Crystal  Space group  Case  Theory  Remark  Result
reaction Rh(acac)(cod)* → Rh(cod)* + acac* on Rh(211) precovered with 5.6 CH3 per nm²  -  1.78 nm² cell, acac: acetylacetonate, cod: 1,5-cyclooctadiene  optB88-vdW//rev-vdW-DF2  the same calculation in rev-vdW-DF2 missed its lab check on clean surfaces' barriers; the barrier may be too high, as the path starts above the reactants' lowest state; the clean surface was searched harder than the layer; DFT didn't follow the whole path  transition-state energy relative to that on the clean surface, both referenced to the gas phase 2.34 eV
a-In-Zn-O (cation ratio In:Zn = 1:5)  -  Zn atom (bonded to 4 O; 3.68 Å from the defect) at interstitial H (charge -1; as H on metal; nearest metals In at 1.8 Å, Zn at 2.7 Å, In at 2.8 Å, Zn at 2.9 Å and Zn at 2.9 Å)  r2SCAN meta-GGA  not checked against measurements; a learned potential made the glass; usually not the lowest form at this charge; includes a lasting rearrangement of the glass; without the cell's charged background, about 0.2 eV higher per unit of positive charge; with the core hole its sign may differ  Zn 1s binding energy shift without final-state effects, relative to the Zn average in the defect-free film -0.16 eV; initial-state zinc 1s core-electron binding energy minus that of the same atom without the defect -0.05 eV
the reaction Hf(CH3)2Cp2* → Hf(CH3)2(Cp)* + (Cp)* on Si-terminated HfSi(210) (axes b < c < a)  -  -  optB88-vdW//rev-vdW-DF2  the same calculation in rev-vdW-DF2 missed its lab check; DFT didn't follow the whole path  intrinsic activation energy of the surface step, from the adsorbed reactant 1.18 eV; transition-state energy relative to the gas-phase reactant -0.18 eV
rearranged bare monoclinic ZrO₂(001) after replacement of 5.6 O/nm² with 2 F each  -  1.07 nm² slab cell  r2SCAN+rVV10  -  mean QTAIM (Bader) atomic charge in the starting surface, surface Zr subsequently bonded to 2 added F 2.61 e; mean net atomic charge (Bader) after modification, surface Zr with 2 added F neighbours 2.71 e; mean Zr–O back-bond length before modification, for back bonds that stay intact, surface Zr bonded to 2 of the added F 2.140 Å; ⟨d(Zr–O)⟩ of the intact back bonds after modification for surface Zr bonded to 2 of the added F atoms 2.124 Å
wurtzite aluminum nitride  -  Ca substituting for Al neighboring Sc substituting for Al, charge -1, atom: Sc with 5 N at 2.00 to 2.89 Å, part of the defect  HSE06 ΔSCF on r2SCAN geometries  such values missed their lab check, which had only other elements  ΔEB(Sc 2p) relative to Sc_Al (q = 0) -0.76 eV
2H-molybdenum diselenide  P6₃/mmc  Sc substituting for Mo, atoms exchanged with reservoirs of the pure elements  HSE06 hybrid DFT  a hybrid suits this metal reservoir poorly; not checked against measurements  formation energy for EF in the middle of the band gap -0.49 eV; favored charge state for the Fermi level at the gap center -1 e; defect formation energy of the 0 charge state for EF at the valence band edge -0.07 eV; defect formation energy of the -1 charge state for EF at the valence band edge 0.21 eV; defect formation energy of the -2 charge state for EF at the valence band edge 1.02 eV; defect formation energy of the -3 charge state for EF at the valence band edge 2.43 eV
polar orthorhombic (Pca21) Hf0.5Zr0.5O2 with Zn on 3.12% of the cation sites and W on 3.12% of the cation sites  -  stress-free, one quasi-random Hf15Zr15ZnWO64 cell, single domain, axis 1 the long one and 3 along the polarization as counted from fluorite  DFT-LDA  not checked against measurements  C11 392 GPa; C22 392 GPa; C33 375 GPa; C23 133 GPa; C13 124 GPa; C12 159 GPa
β-Si3N4(0001) with 6.0 NH2 and 6.0 NH per nm²  -  band of the antisymmetric Si-N stretch of NH bonded to two Si (one mode per cell) at the reacting site before the step Ru(chd)(CO)3 → Ru(chd)(CO)2* + CO (chd = 1,3-cyclohexadiene), 1.5 nm² cell  DFT (PBEsol)  not checked against measurements; less sure, as it couples to atoms that were held  IR intensity per cell with the field normal to the surface 2.9 km/mol
Sb_6 cluster on hydroxylated α-Al₂O₃(0001) with 15.3 bridging OH groups per nm²  -  unreacted with the surface  rev-vdW-DF2  the same calculation in r2SCAN+rVV10 missed its lab check; the flat form isn't level  ΔE(upright or heaped − flat-lying) -1.53 eV
the gas-phase abstraction Ti(N(CH3)2)2Cl2 + O → Ti(CH3NCH2)(N(CH3)2)Cl2 + OH  -  -  r2SCAN-D4//ωB97X-D3(BJ)  the same calculation in ωB97M-V missed its lab check on transition metals' reaction enthalpies  heat of reaction ΔH at 298 K -81.8 kJ/mol
bilayer of SnSSe (S-Sn-Se from the bottom) in AbC BcA stacking  -  stacking listed bottom to top, anions in uppercase  HSE06-D3(BJ) on r2SCAN+rVV10 geometries  not checked against measurements; sensitive to the layer spacing, which this method didn't relax  interlayer sliding energy measured from the AbC AbC registry 21.37 meV per unit cell
silicon carbodiimide nitride (Si₂CN₄)  Aea2  interstitial Pd  HSE06 hybrid DFT  a lower state may be missing; this method missed its lab check  highest stable charge state 2 e; lowest stable defect charge state -2 e
zinc blende indium phosphide  -  Mg substituting for In neighboring Sn substituting for In, defect charge of 0  r2SCAN meta-GGA  -  avg. Bader charge (3 In sites, 5.5 Å from defect center) 0.82 e; Bader atomic charge at a single In site (distance to defect centre: 6.2 Å) 0.82 e; Bader atomic charge at a single In site (distance to defect centre: 6.3 Å) 0.82 e
InAlP2  P-4m2  Pt on Al's site  r2SCAN with HSE06 band edges  such peaks were too low in GaN  photoluminescence peak energy for radiative recombination of a conduction-band electron with the defect in charge state 0 1.05 eV
hafnium oxide (HfO₂)  Pca2₁  Al substituting for Hf neighboring F substituting for O, S = 1/2 center of charge +1 and roughly C1 symmetry, on the O site coordinated by 3 Hf at 2.10 Å on average  r2SCAN on HSE06 geometries  a lower, rearranged state exists; the electron may be partly the host's own  combined contribution of all aluminum atoms to the net spin magnetisation -0.01 electrons; combined contribution of all fluorine atoms to the net spin magnetisation 0.00 electrons; combined contribution of all hafnium atoms to the net spin magnetisation -0.01 electrons; combined contribution of all oxygen atoms to the net spin magnetisation 1.03 electrons
wurtzite gallium nitride  -  Ca substituting for Ga neighboring interstitial F, charge -1, spin 1/2, about C1 symmetry, nucleus: N with 4 Ga at 1.94 to 1.96 Å, 2.72 Å from the atom with the most spin  PBEsol on HSE06 geometries  -  ¹⁴N Fermi contact hyperfine constant 9.87 MHz; ¹⁴N anisotropic hyperfine constant b (A∥ = a + 2b) 5.62 MHz; ∫(ρ↑ − ρ↓) dV over the atom's Voronoi cell 0.109 electrons